Q: What does r2SCAN give for interstitial Mn in HfO2 [Pca21]?
A: The Bader charge of the Mn atom in charge state +4 is 1.90 e, the Bader charge of the Mn atom in charge state +3 is 1.60 e, the Bader charge of the Mn atom in charge state +2 is 1.28 e, the Bader charge of the Mn atom in charge state -1 is 0.40 e, the Bader charge of the Mn atom in charge state -2 is 0.19 e and the Bader charge of the Mn atom in charge state -3 is -0.09 e.

Q: What does r2SCAN give for the Mn_{B} defect in cubic boron arsenide?
A: The Bader charge of the Mn atom in charge state +1 is 0.75 e, the Bader charge of the Mn atom in charge state 0 is 0.75 e and the Bader charge of the Mn atom in charge state -1 is 0.75 e.